Computed values

Crystal; Symmetry; System; Method; Remark; Result
reaction MoCp(CO)2(NO)(g) + 4/9 (CH3)2NNH2(g) → Mo(s) + 5/6 CpH(g) + 4/9 CH3NCH2(g) + 3/2 CO2(g) + 4/3 HCN(g) + 1/18 N2(g); -; -; RPBE//rev-vdW-DF2; this method missed its lab check, putting depositions too far uphill; "electronic reaction energy 0.05 eV; reaction free energy with each gas at 1 bar (200 °C) -1.99 eV; reaction free energy with each gas at 1 bar (300 °C) -2.37 eV; reaction free energy with each gas at 1 bar (400 °C) -2.76 eV"
m-zirconia; -; pair made of a H interstitial and Nb substituting for Zr, charge 0, C1 symmetry, local vibrational mode: the 3rd highest of 3; HSE06 at r2SCAN's lattice; -; harmonic wavenumber 992 cm-1
diamond (carbon); -; Cl interstitial; r2SCAN with HSE06 band edges; a lower state may be missing; "highest stable charge 1 e; lowest stable charge -1 e"
non-crystalline In-Zn oxide of metal composition In:Zn = 1:3; -; "O atom (of a hydroxyl; neighbours Zn at 1.98 Å (which has 4 O), In at 2.28 Å (5 O); H at 0.987 Å; 0.99 Å from the defect) at interstitial H (charge +1; as a hydroxyl; nearest metals Zn at 2.3 Å, In at 2.7 Å, Zn at 2.7 Å, Zn at 2.8 Å and In at 2.8 Å), 1 eV broadening, energy scale calibrated to ZnO's measured peak"; r2SCAN with half a core hole; "not checked against measurements; a learned potential made the glass"; "peak cross-section of the O K-edge absorption (1st of 2 peaks) 0.66 Mb; peak cross-section of the O K-edge absorption (2nd of 2 peaks) 1.23 Mb"
amorphous SiO2 with 4.1×10¹⁴ OH/cm²; -; "reaction O-H* + Ru(EtCp)2 → O-Ru(EtCp)* + EtCpH (Ru(EtCp)2 = bis(ethylcyclopentadienyl)ruthenium) at a full inhibitor layer of methanesulfonic acid (bound by MeSO3H + OH* → CH3SO3* + H2O; 3.4 per nm²), less one molecule per cell,, 1.45 nm² cell"; r2SCAN+rVV10; "not checked against measurements; one patch of a glass that a learned potential made; the slab has a lower form"; "reaction energy (from the separated reactants to the adsorbed products) 1.09 eV; reaction energy (from the separated reactants to the separated products) 1.69 eV"
amorphous InGaZnO_x (In/Ga/Zn molar ratio 3/1/2); -; In atom (bonded to 5 O at 2.10 to 2.23 Å), defect-free, quenched sample 2; r²SCAN; "such values missed their lab check, which had only other elements; a learned potential made the glass"; "quadrupole coupling C_Q of ¹¹⁵In -172 MHz; field-gradient asymmetry η 0.84"
4H-silicon carbide; -; B interstitial, 4H polytype, charge 0, spin 1/2, about Cs symmetry; HSE06; this charge is never the stable one; "net spin on all the B atoms 0.07 electrons; net spin on all the C atoms 0.64 electrons; net spin on all the Si atoms 0.29 electrons"
planar-constrained layered hexagonal phase of AlN with 4.17% of the cations replaced by Hf and 4.17% of the anions by C; -; stress-free, one quasi-random Al46Hf2C2N46 cell; r2SCAN+rVV10; -; "effective coordination number of Al 4.6; mean bond length of Al 1.952 Å; effective coordination number of Hf 4.9; mean bond length of Hf 2.087 Å; effective coordination number of N 4.6; mean bond length of N 1.955 Å"
gaseous AlBr2Cl; -; 10 Pa in 100 Pa of N2; unimolecular rate theory on ωB97M-V//PBE0-D3(BJ); this method missed its lab check on main-group rates; "log10 of an upper bound on the total one-step unimolecular decomposition rate in s⁻¹ (100 °C) -42.5; log10 of an upper bound on the total one-step unimolecular decomposition rate in s⁻¹ (200 °C) -30.8; log10 of an upper bound on the total one-step unimolecular decomposition rate in s⁻¹ (300 °C) -23.3; log10 of an upper bound on the total one-step unimolecular decomposition rate in s⁻¹ (400 °C) -18.1"
third intermediate in the aqueous oxidation of the Ga-As bond of GaCl2(H2O)-AsH2 (a cluster model of GaAs) by Br2; -; "3 further explicit waters, etchant at 1 mol/L, multistep oxidation; at this point: with the bond whole and no new group other than water on the metal after the oxidant has split"; ωB97M-V/SMD//B3LYP-D4; -; "Ga-As Wiberg bond order (bond to the leaving group) 0.68; intrinsic atomic orbital charge on the central Ga 0.86 e; intrinsic atomic orbital charge on the leaving As 0.65 e"
vacant O site in amorphous In–Zn oxide (In:Zn = 1:1); -; mean over O sites bonded to 3 In; r²SCAN; "a learned potential made the glass; not checked against measurements"; energy relative to the average O site (charge +2) 0.09 eV
AlSb; F-43m; interstitial As; r2SCAN+rVV10 with HSE06 band edges; "a lower state may be missing; a charge may not be stable; such peaks were too low in GaN"; emission peak if radiative (electron capture at charge 0) 0.83 eV
gas-phase addition MoO2(acac)2 + H2O → MoO(acac)2(OH)2; -; acac: acetylacetonate; PW6B95-D3(BJ)//ωB97X-D3(BJ); not checked against measurements; activation enthalpy at 298 K (from separated reactants, singlet path) 112.3 kJ/mol
(111)-oriented Si slab with each top Si atom singly terminated by H; -; recoil ejection of SiH from the surface, kick along the outward normal to the group SiH as a whole, which has 3 Si-Si bonds to the surface and whose Si lies 1.50 Å below the highest atom, 1.15 nm² cell at 0 K, one trajectory after a recoil of 8.74 eV; r2SCAN molecular dynamics; -; kinetic energy of the SiH along the normal (at 110.43 fs) 0.38 eV
bulk LaF3; P-3c1; etch reaction LaF3(s) + 2 HBr(g) → LaFBr2(g) + 2 HF(g); r2SCAN+rVV10; -; overall reaction energy per atom removed 4.48 eV
interstitial hydrogen near the Si4O5N2/Si(001) heterointerface; -; 0.5 Å into the amorphous Si4O5N2 from interface 1, bonded to 1 Si at charge +1, bonded to 1 Si at charge -1; HSE06; one site in one model; "net spin moment (charge state +1) 0.00 μB; length of the H atom's shortest bond, to Si (charge state +1) 1.478 Å; intrinsic atomic orbital (IAO) charge of the H atom (charge state +1) -0.12 e"